Calculated properties

Formula; Case; Functional; Remark; ΔE_B(Si 2p) referenced to the mean E_B inside the Si without the defect [eV]
SiO2/Si(110); "Si atom (bonded to 3 Si at 2.35 to 2.41 Å; 2.1 Å from the defect's centre; 8.7 Å into the Si from the interface) at a Si vacancy (charge -1; spin moment 1 μB; 8.6 Å into the Si from the interface) in a stack"; HSE06 ΔSCF; "atoms' shifts narrowly missed their lab check; one small model of the interface; the mean of any spin-split line; the frozen core made Si's shifts 12% too large in test molecules"; -1.00